Computed values

Al5P2As2Sb (space group R3m, rhombohedral) (at a pressure of 3 GPa) was studied in r²SCAN+SOC, where its calculated bandgap equals 0.28 eV. Zr2SSeTe2 (space group P3m1, trigonal) (+1% axial strain along [11-20] at fixed cross-section) was studied in r²SCAN+D3(BJ), where its calculated bandgap equals 0.00 eV. Within r²SCAN, Be2Ge2BiSb3 (space group C2) is found to have a calculated bandgap of 0.16 eV. Within HSE06, La2SSeH2 (space group P-3m1, trigonal) is found to have a calculated bandgap of 2.95 eV. Within HISS, ordered Hf0.5Ti0.5S2 (space group C2/c, monoclinic) is found to have a calculated bandgap of 1.59 eV. Within HSE06, In3AlSbAs3 (space group Pmm2, orthorhombic) is found to have a calculated bandgap of 0.69 eV. Within GGA-PBEsol, SrYCuSe3 (space group Cmcm) is found to have a calculated bandgap of 0.93 eV. Within HSE06, Au4Se4IBr3 (space group P1) is found to have a calculated bandgap of 1.09 eV. Within BLYP, Sb3Al2P3As2 (space group Imm2) is found to have a calculated bandgap of 0.00 eV. CaMgZn2Bi2N6 (space group P1, triclinic) was studied in HSE06, where its calculated bandgap equals 1.01 eV. TiTaAgAl (space group Pmmm, orthorhombic) (fixed TiTaRuAl cell) was studied in HISS, where its calculated bandgap equals 0.00 eV. Within HSE06, VMo3Cu4Al4 (space group I4mm, tetragonal) (at a pressure of 8 GPa) is found to have a calculated bandgap of 0.00 eV.